Simulation summary

formula & case & method & C$_Q$(²⁵Mg) [MHz] & Voronoi spin population of the atom [electrons] \\
\hline
MgO (magnesium oxide) & platinum incorporated on the magnesium sublattice (PtMg), charge 0, spin 1, about Oh symmetry, nucleus: Mg with 6 O at 2.10 to 2.12 Å, 2.99 Å from the atom with the most spin, mean of 12 alike & DD-PBE0 on HSE06 geometries & 1.76 & -0.003 \\